DFT (r2SCAN) gives V at infinite dilution in hexagonal W<sub>2</sub>N (P6<sub>3</sub>/mmc) a dilute heat of solution of V of -1.01 eV, a dissolution energy of vanadium at saturation of 0.73 eV and a relaxation volume of the V solute of -2.3 Å^3.
DFT (r2SCAN) gives a dilute V solute in Ta4SiC2 (Cmcm) a dilute heat of solution of V of -0.94 eV, a dissolution energy of vanadium at saturation of 0.24 eV and a relaxation volume of the V solute of -4.2 Å^3.
DFT (r2SCAN) predicts that a dilute V solute in Hf3Zr2N4 (C2/m) has a dilute heat of solution of V of 1.00 eV, a dissolution energy of vanadium at saturation of 1.17 eV and a relaxation volume of the V solute of -4.8 Å^3.
DFT (r2SCAN) gives V at infinite dilution in rhombohedral ZrTi<sub>2</sub>C<sub>2</sub> (R-3m) a dilute heat of solution of V of 0.32 eV, a dissolution energy of vanadium at saturation of 0.32 eV and a relaxation volume of the V solute of -3.1 Å^3.
DFT (r2SCAN) predicts that V at infinite dilution in orthorhombic ScHf<sub>2</sub>N<sub>2</sub> (Immm) has a dilute heat of solution of V of 0.78 eV, a dissolution energy of vanadium at saturation of 0.88 eV and a relaxation volume of the V solute of -4.9 Å^3.
DFT (r2SCAN) gives V at infinite dilution in tetragonal MnFeCo<sub>2</sub> (P4/mmm) a dilute heat of solution of V of -0.83 eV, a dissolution energy of vanadium at saturation of -0.43 eV and a relaxation volume of the V solute of 2.9 Å^3.